Computed values

LaSiGeTaO8 (100) [I-4m2] (6.9 Å slab) was studied in SevenNet-l3i5+D3(BJ) (machine-learned potential), where its surface energy γ equals 0.85 J/m².

Within DFT (PBE), the (11-20) surface of InGaAl2P4 [P3m1] (9.8 Å film) (remark: doubtful: it includes the strain energy of another functional's geometry) is found to have a surface energy γ of 0.67 J/m².

Within revPBE, TaNbAsP (010) [Imm2] (6.8 Å slab) (remark: doubtful: it includes the strain energy of another functional's geometry) is found to have a surface energy γ of 2.24 J/m².

La2YLuO6 (11-20) [P3m1] (3.8 Å slab) was studied in DFT (PBEsol), where its surface energy γ equals 1.02 J/m².

MoN (110) [I4/mmm] (4.0 Å slab) was studied in DFT (PBE) (remark: doubtful: it includes the strain energy of another functional's geometry), where its surface energy γ equals 1.38 J/m².

YCuOTe (11-20) [P3m1] (4.0 Å slab) was studied in MACE-MPA-0 (machine-learned potential), where its surface energy γ equals 0.34 J/m².

Within optB88-vdW, the (10-11) surface of hcp Rh [P63/mmc] (10.4 Å film) (remark: doubtful: it includes the strain energy of another functional's geometry) is found to have a surface energy γ of 2.37 J/m².

MgZn3S3Se (11-20) [R3m] (5.9 Å slab) was studied in DFT (PBE), where its surface energy γ equals 0.41 J/m².